{"compound": "WZrO5", "space_group": "Pm", "system": "ε_biax = -4.5% in the (100) plane", "method": "PET-MAD-S 1.6 (machine-learned potential)", "strain-induced change in total energy [meV/atom]": 40.93, "direction-averaged in-plane stress σ_ip (positive for tension) [GPa]": -10.37}